* the aqueous cleavage of the Si-O bond of Si(OH)3-OC(O)CH3 (a cluster model of deposited SiO2) by HF with H3O⁺, 3 further explicit waters, etchant at 1 mol/L, its parts already together, associative path: PBE0-D3(BJ)/SMD//B3LYP-D4 (remark: this method missed its lab check) ΔG_RC relative to isolated reactants (T = 25 °C) 18.2 kJ mol⁻¹, ΔG‡(TS1) vs. separated reactants (Si–F formation + H transfer, 25 °C) 48.4 kJ mol⁻¹, free energy of the adduct intermediate relative to the isolated reactants at 25 °C 12.7 kJ mol⁻¹, G_rel of the product complex (25 °C, reference: infinitely separated reactants) -17.2 kJ mol⁻¹
* HF-mediated scission of the Si–O bond of Si(CH2OH)(OH)2-OSiH3, a cluster model of a low-κ film or a silane monolayer, in water, plus 3 explicit H2O, etchant conc. 1 M, proceeding associatively: ωB97M-V/SMD//B3LYP-D4 (remark: this method missed its lab check) ΔG_RC relative to isolated reactants (T = 25 °C) 19.8 kJ mol⁻¹, G(TS1) − G(separated reactants) for Si–F formation at 25 °C 51.3 kJ mol⁻¹, ΔG(INT1, adduct) at 25 °C relative to separated reactants 40.1 kJ mol⁻¹, ΔG‡ of TS2 (2 H transfers) measured from the separated reactants at 25 °C 40.1 kJ mol⁻¹, Gibbs energy ΔG of the 2nd intermediate (addition complex) relative to the infinitely separated reactants at 25 °C 35.3 kJ mol⁻¹, TS3 free energy vs. free reactants (Si-O bond rupture, 25 °C) 39.7 kJ mol⁻¹
* the aqueous cleavage of the Si-Si bond of SiF3-SiH2BH3⁻ (a cluster model of boron-doped silicon) by F⁻, 3 further explicit waters, etchant at 1 mol/L, associative path: ωB97M-V/SMD//B3LYP-D4 (remark: this method missed its lab check; continuum solvation is poor at so high a charge) ΔG_RC relative to isolated reactants (T = 25 °C) 39.8 kJ mol⁻¹, free energy of the adduct intermediate relative to the isolated reactants at 25 °C 15.3 kJ mol⁻¹, Gibbs energy of the second transition state relative to the separated reactants (Si-O forms, Si-Si breaks and H transfer, 25 °C) 131.5 kJ/mol, G_rel of the product complex (25 °C, reference: infinitely separated reactants) -108.2 kJ mol⁻¹
* cleavage of the Si–Cl bond in Si(SiH3)3–Cl (a cluster model of halogen-etched silicon) by HF in aqueous solution, plus 6 explicit H2O, etchant conc. 1 M, proceeding associatively: PBE0-D3(BJ)/SMD//B3LYP-D4 (remark: this method missed its lab check) ΔG_RC relative to isolated reactants (T = 25 °C) 38.5 kJ mol⁻¹, free energy of the adduct intermediate relative to the isolated reactants at 25 °C 11.2 kJ mol⁻¹, G_rel of the product complex (25 °C, reference: infinitely separated reactants) -6.8 kJ mol⁻¹
* cleavage by aqueous HCl of the Hf–N bond in a HfF3-NH2 cluster modeling the oxidized surface of hafnium nitride, 3 additional explicit water molecules, 1 M preassociated etchant, incoming ligand binds to the metal first: PBE0-D3(BJ)/SMD//B3LYP-D4 (remark: this method missed its lab check; includes the metal's uptake of water; the metal may hold too few waters) ΔG_RC relative to isolated reactants (T = 25 °C) -163.2 kJ mol⁻¹, G(TS1) − G(separated reactants) for Hf–Cl formation at 25 °C -118.4 kJ mol⁻¹, G(intermediate) − G(separated reactants) at 25 °C (bond intact, new non-aqua ligand on the metal) -162.5 kJ mol⁻¹, relative Gibbs energy of TS2 (Hf-N cleavage and H transfer, 25 °C, separated reactants = 0) -112.9 kJ mol⁻¹, G_rel of the product complex (25 °C, reference: infinitely separated reactants) -173.3 kJ mol⁻¹
* aqueous cleavage of the Si-Si bond of SiHF-Si on an edge of a ten-atom cage cut from silicon and capped with H, as on a (100) face (a cluster model of silicon) by acid hydrolysis with H3O⁺, plus 3 explicit H2O, etchant conc. 1 M, proceeding associatively: r²SCAN-D4/SMD//B3LYP-D4 (remark: this method missed its lab check; probably too high, as the hydronium must stay beside the bond) ΔG_RC relative to isolated reactants (T = 25 °C) 35.7 kJ mol⁻¹, Gibbs free energy of the first transition state (Si-O bond formation and 2 H transfers) relative to the separated reactants at 25 °C 127.0 kJ mol⁻¹, free energy of the adduct intermediate relative to the isolated reactants at 25 °C 112.6 kJ mol⁻¹, free energy of the second transition state (Si–Si bond breaking, 2 hydrogen transfers) with respect to the isolated reactants at 25 °C 148.1 kJ mol⁻¹, G_rel of the product complex (25 °C, reference: infinitely separated reactants) -26.8 kJ mol⁻¹
* HF2⁻ attack on a Ga(OH)F(H2O)-OGa(OH)2(H2O) cluster representing Ga2O3 with Ga–O bond rupture in aqueous medium, with 3 extra explicit water molecules and 1 M etchant, route where the new group first attaches to the metal: r²SCAN-D4/SMD//B3LYP-D4 (remark: this method missed its lab check; includes the metal's uptake of water; the metal may hold too few waters; forms with a further bridge, which can be much lower, were left out) ΔG_RC relative to isolated reactants (T = 25 °C) -33.2 kJ mol⁻¹, G(TS1) − G(separated reactants) for Ga–F formation at 25 °C -11.5 kJ mol⁻¹
* Ge-Ge bond scission of the Ge model cluster GeH(OH)2-GeH3 by F⁻ in the presence of NH4⁺ in water, with 3 extra waters treated explicitly, 1 mol L⁻¹ preassembled etchant, direct pathway involving no adduct: LC-ωPBE-D3(BJ)/SMD//B3LYP-D4 (remark: this method missed its lab check) ΔG_RC relative to isolated reactants (T = 25 °C) 22.7 kJ mol⁻¹, Gibbs energy at 25 °C of transition state 1 (Ge–F formation with Ge–Ge scission) with respect to the infinitely separated reactants 135.7 kJ mol⁻¹, relative Gibbs energy ΔG of the intermediate (bond cleaved, incoming group bound to the central atom, 25 °C, separated reactants as zero) 127.4 kJ mol⁻¹, ΔG of TS2 vs. separated reactants (H transfer, 25 °C) 138.2 kJ mol⁻¹, G_rel of the product complex (25 °C, reference: infinitely separated reactants) 25.0 kJ mol⁻¹
* aqueous cleavage of the Si-Si bond of Si(NH2)3-SiH3 (a cluster model of silicon-rich nitride) by OH⁻, plus 3 explicit H2O, etchant conc. 1 M, proceeding associatively: r²SCAN-D4/SMD//B3LYP-D4 (remark: this method missed its lab check) ΔG_RC relative to isolated reactants (T = 25 °C) 27.4 kJ mol⁻¹, G(TS1) − G(separated reactants) for Si–O formation at 25 °C 55.0 kJ mol⁻¹, ΔG(INT1, adduct) at 25 °C relative to separated reactants 22.3 kJ mol⁻¹, Gibbs free energy of TS2 (Si–Si bond cleavage) relative to the separated reactants at 25 °C 30.7 kJ mol⁻¹, G(INT2) − G(separated reactants) at 25 °C (bond broken, new group on the center) -17.4 kJ mol⁻¹, Gibbs energy ΔG of transition state 3 (hydrogen transfer step) with respect to infinitely separated reactants at 25 °C -18.5 kJ mol⁻¹
* Si–Si bond oxidation by H2O2 in the presence of HCl in water (SiHF2-SiH3 cluster model of Si), nonconcerted oxidation, 3 additional explicit H₂O, 1 M preformed etchant complex: r²SCAN-D4/SMD//B3LYP-D4 (remark: this method missed its lab check) ΔG_RC relative to isolated reactants (T = 25 °C) 21.5 kJ mol⁻¹, free energy of the adduct intermediate relative to the isolated reactants at 25 °C 35.4 kJ mol⁻¹, Gibbs energy of the second transition state relative to the separated reactants (2 Si-O bonds form, Si-Si breaks, O-O breaks and H transfer, 25 °C) 37.5 kJ/mol, G_rel of the product complex (25 °C, reference: infinitely separated reactants) -529.1 kJ mol⁻¹
* the aqueous cleavage of the Si-O bond of Si(OH)F2-OH by HF2⁻, 3 further explicit waters, etchant at 1 mol/L, associative path: ωB97M-V/SMD//B3LYP-D4 (remark: this method missed its lab check) ΔG_RC relative to isolated reactants (T = 25 °C) 0.8 kJ mol⁻¹, ΔG(INT1, adduct) at 25 °C relative to separated reactants -6.7 kJ mol⁻¹, ΔG‡ of TS2 (2 H transfers) measured from the separated reactants at 25 °C 20.2 kJ mol⁻¹, Gibbs energy ΔG of the 2nd intermediate (addition complex) relative to the infinitely separated reactants at 25 °C 10.4 kJ mol⁻¹, relative free energy ΔG of the adduct INT3 at 25 °C with the separated reactants as reference 10.6 kJ mol⁻¹
* the aqueous oxidation of the Ge-H bond of GeH(SiH3)2-H (a cluster model of SiGe) by peracetic acid with HF, 3 further explicit waters, etchant at 1 mol/L, its parts already together, one-step oxidation: PBE0-D3(BJ)/SMD//B3LYP-D4 (remark: this method missed its lab check) ΔG_RC relative to isolated reactants (T = 25 °C) 25.0 kJ mol⁻¹, Gibbs energy barrier at 25 °C measured from the free reactants (Ge-H and O-O bond scission, Ge-O and H-O bond formation, transfer of 2 H) 97.7 kJ mol⁻¹, G_rel of the product complex (25 °C, reference: infinitely separated reactants) -338.8 kJ mol⁻¹
* aqueous cleavage of the Ge-Ge bond of GeH3-GeH3 (a cluster model of germanium) by NH2O⁻, extra explicit H2O: 3, etchant: 1 mol/L, pathway: direct, no adduct: LC-ωPBE-D3(BJ)/SMD//B3LYP-D4 (remark: this method missed its lab check) ΔG_RC relative to isolated reactants (T = 25 °C) 26.2 kJ mol⁻¹, relative Gibbs energy ΔG of the intermediate (bond cleaved, incoming group bound to the central atom, 25 °C, separated reactants as zero) 92.9 kJ mol⁻¹, Gibbs free energy of TS2 (Ge–O bond formation with H transfer) relative to the separated reactants at 25 °C 126.6 kJ mol⁻¹, G_rel of the product complex (25 °C, reference: infinitely separated reactants) 39.0 kJ mol⁻¹
* aqueous cleavage of the Ge-Si bond of Ge(OH)2-Si on an edge of a ten-atom cage cut from silicon and capped with H, as on a (100) face, with Si elsewhere (a cluster model of SiGe) by HF, plus 3 explicit H2O, etchant conc. 1 M, proceeding associatively: ωB97M-V/C-PCM//B3LYP-D4 (remark: this method missed its lab check) ΔG_RC relative to isolated reactants (T = 25 °C) 10.9 kJ mol⁻¹, G(TS1) − G(separated reactants) for Ge–F formation at 25 °C 66.7 kJ mol⁻¹, ΔG(INT1, adduct) at 25 °C relative to separated reactants 58.5 kJ mol⁻¹, G(INT2) − G(separated reactants) at 25 °C (bond broken, new group on the center) 130.7 kJ mol⁻¹, Gibbs free energy change at 25 °C from the separated reactants to the third transition state (2 H transfers) 133.9 kJ mol⁻¹, G_rel of the product complex (25 °C, reference: infinitely separated reactants) -5.1 kJ mol⁻¹
* In-As bond oxidation in an aqueous medium with H2O2 as the oxidizing agent (InAs represented by an In(OH)2(H2O)-AsH2 cluster), etchant conc. 1 M, multistep oxidation, 0 extra explicit H2O: r²SCAN-D4/SMD//B3LYP-D4 (remark: this method missed its lab check; includes the metal's uptake of water; the metal may hold too few waters) ΔG_RC relative to isolated reactants (T = 25 °C) -7.0 kJ mol⁻¹, Gibbs energy of the first transition state relative to the separated reactants (As-O forms, O-O breaks and H transfer, 25 °C) 65.2 kJ/mol, ΔG_rel of the first intermediate vs. separated reactants, oxidant dissociated, bond still intact, metal without any new group except water, 25 °C -238.6 kJ mol⁻¹, ΔG of INT2 relative to the separated reactants (bond intact, oxidant cleaved, no new non-water ligand on the metal, 25 °C) -254.5 kJ mol⁻¹, Gibbs free energy of TS3 (In-O bond formation) relative to the separated reactants at 25 °C -239.0 kJ mol⁻¹, Gibbs energy of the third intermediate relative to the separated reactants (with the bond whole and a new group other than water on the metal after the oxidant has split, 25 °C) -253.0 kJ/mol
* Si–Si bond oxidation by H2O2 in the presence of HCl in water (SiH(OH)2-SiH3 cluster model of Si), nonconcerted oxidation, 3 additional explicit H₂O, 1 M preformed etchant complex: ωB97M-V/C-PCM//B3LYP-D4 (remark: this method missed its lab check) ΔG_RC relative to isolated reactants (T = 25 °C) 10.1 kJ mol⁻¹, Gibbs free energy of the first transition state (Si-O bond formation and 2 H transfers) relative to the separated reactants at 25 °C 49.2 kJ mol⁻¹, free energy of the adduct intermediate relative to the isolated reactants at 25 °C 35.1 kJ mol⁻¹, ΔG(TS2) vs. separated reactants (Si–O formation, Si–Si and O–O scission, H transfer, 25 °C) 89.2 kJ mol⁻¹, G_rel of the product complex (25 °C, reference: infinitely separated reactants) -549.0 kJ mol⁻¹
* Si–H cleavage reaction of SiH2(OH)-H with HF2⁻ in water, plus 3 explicit H2O, etchant conc. 1 M, proceeding associatively: r²SCAN-D4/SMD//B3LYP-D4 (remark: this method missed its lab check) ΔG_RC relative to isolated reactants (T = 25 °C) 12.6 kJ mol⁻¹, G(TS1) − G(separated reactants) for Si–F formation at 25 °C 38.6 kJ mol⁻¹, free energy of the adduct intermediate relative to the isolated reactants at 25 °C 26.7 kJ mol⁻¹, Gibbs free energy of TS2 (Si–H bond cleavage with H transfer) relative to the separated reactants at 25 °C 36.7 kJ mol⁻¹, G_rel of the product complex (25 °C, reference: infinitely separated reactants) -92.4 kJ mol⁻¹
* Si–Ge bond oxidation by peracetic acid in water (Si(GeH3)(SiH3)(OH)–GeH3 cluster model of SiGe), microsolvated by 3 additional H2O, c(etchant) = 1 mol/L, oxidation in multiple steps: LC-ωPBE-D3(BJ)/SMD//B3LYP-D4 (remark: this method missed its lab check) ΔG_RC relative to isolated reactants (T = 25 °C) 17.1 kJ mol⁻¹, Gibbs free energy of the first transition state (Si-O bond formation and 2 H transfers) relative to the separated reactants at 25 °C 81.7 kJ mol⁻¹, free energy of the adduct intermediate relative to the isolated reactants at 25 °C 85.6 kJ mol⁻¹, Gibbs free energy of TS2 (Ge–O bond formation, Si–Ge and O–O bond cleavage) relative to the separated reactants at 25 °C 106.7 kJ mol⁻¹
* oxidative attack of aqueous ClO⁻ on the Si–H bond of SiH3-H, microsolvated by 3 additional H2O, c(etchant) = 1 mol/L, oxidation in multiple steps: r²SCAN-D4/SMD//B3LYP-D4 (remark: this method missed its lab check) ΔG_RC relative to isolated reactants (T = 25 °C) 35.1 kJ mol⁻¹, free energy of the adduct intermediate relative to the isolated reactants at 25 °C 48.1 kJ mol⁻¹, second-transition-state Gibbs free energy relative to the reactant asymptote, H-O forms, Si-H breaks and O-Cl breaks, 25 °C 50.6 kJ mol⁻¹, G_rel of the product complex (25 °C, reference: infinitely separated reactants) -374.7 kJ mol⁻¹
* the aqueous cleavage of the Si-C bond of SiF3-CH=CH2 (a cluster model of a low-k film, as made or after a plasma) by water, 3 further explicit waters, in pure water, associative path: DLPNO-CCSD(T)/CBS//B3LYP-D4 plus ωB97M-V/SMD solvation (remark: this method missed its lab check) ΔG_RC relative to isolated reactants (T = 25 °C) 31.9 kJ mol⁻¹, G(TS1) − G(separated reactants) for Si–O formation at 25 °C 36.8 kJ mol⁻¹, ΔG(INT1, adduct) at 25 °C relative to separated reactants 28.3 kJ mol⁻¹, ΔG of TS2 vs. separated reactants (H transfer, 25 °C) 31.8 kJ mol⁻¹, Gibbs energy ΔG of the 2nd intermediate (addition complex) relative to the infinitely separated reactants at 25 °C 33.1 kJ mol⁻¹, Gibbs energy of the third transition state relative to the separated reactants (Si-O forms, Si-C breaks and 2 H transfers, 25 °C) 134.1 kJ/mol
* aqueous H2O2–F⁻ oxidation of the Si–Si bond of SiH(SiH3)(OH)–SiH3 as a molecular model of silicon, nonconcerted oxidation, 3 additional explicit H₂O, 1 M preformed etchant complex: PBE0-D3(BJ)/SMD//B3LYP-D4 (remark: this method missed its lab check) ΔG_RC relative to isolated reactants (T = 25 °C) 2.6 kJ mol⁻¹, ΔG‡(TS1) vs. separated reactants (Si–O formation + H transfer, 25 °C) 63.4 kJ mol⁻¹, free energy of the adduct intermediate relative to the isolated reactants at 25 °C 42.8 kJ mol⁻¹, ΔG(TS2) vs. separated reactants (Si–O formation, Si–Si and O–O scission, H transfer, 25 °C) 59.8 kJ mol⁻¹, G_rel of the product complex (25 °C, reference: infinitely separated reactants) -487.0 kJ mol⁻¹
* water-induced rupture of the Ge–Ge bond in the model germanium cluster GeH(GeH3)(OH)-GeH3 with the aid of H3PO4 in aqueous medium, extra explicit H2O: 3, etchant: 1 mol/L, pathway: direct, no adduct: LC-ωPBE-D3(BJ)/SMD//B3LYP-D4 (remark: this method missed its lab check) ΔG_RC relative to isolated reactants (T = 25 °C) 20.5 kJ mol⁻¹, ΔG(TS1) vs. separated reactants (Ge-O forms, Ge-Ge breaks, H transfer, 25 °C) 160.7 kJ mol⁻¹, relative Gibbs energy ΔG of the intermediate (bond cleaved, incoming group bound to the central atom, 25 °C, separated reactants as zero) 153.2 kJ mol⁻¹, G_rel of the product complex (25 °C, reference: infinitely separated reactants) 13.3 kJ mol⁻¹
* HCl-induced Ga–O bond scission in Ga(OH)2(H2O)-OSi(OH)3 (a cluster representing gallium silicate) in water, 3 additional explicit water molecules, 1 M preassociated etchant, incoming ligand binds to the metal first: PBE0-D3(BJ)/SMD//B3LYP-D4 (remark: this method missed its lab check; includes the metal's uptake of water; the metal may hold too few waters; forms with a further bridge, which can be much lower, were left out) ΔG_RC relative to isolated reactants (T = 25 °C) -23.5 kJ mol⁻¹
* Si–Si bond cleavage in the SiGe cluster model Si(OH)3-Si(SiH3)2GeH3 by OH⁻ in aqueous solution, plus 3 explicit H2O, etchant conc. 1 M, proceeding associatively: r²SCAN-D4/SMD//B3LYP-D4 (remark: this method missed its lab check) ΔG_RC relative to isolated reactants (T = 25 °C) -28.9 kJ mol⁻¹, ΔG‡(TS1) vs. separated reactants (Si–O formation + H transfer, 25 °C) 30.3 kJ mol⁻¹, ΔG(INT1, adduct) at 25 °C relative to separated reactants 7.1 kJ mol⁻¹, G(INT2) − G(separated reactants) at 25 °C (bond broken, new group on the center) -60.5 kJ mol⁻¹, Gibbs energy ΔG of transition state 3 (hydrogen transfer step) with respect to infinitely separated reactants at 25 °C -49.2 kJ mol⁻¹, G_rel of the product complex (25 °C, reference: infinitely separated reactants) -102.1 kJ mol⁻¹